Calculated properties

crystal; case; functional; remark; quadrupole coupling C_Q of ¹⁷O [MHz]
amorphous InGaZnO4 of low density (4.75 g/cm³); O atom (bonded to 3 In at 2.02 to 2.12 Å), defect-free, quenched sample 4; HSE06 on r²SCAN geometries; "such values missed their lab check; a learned potential made the glass"; 6.30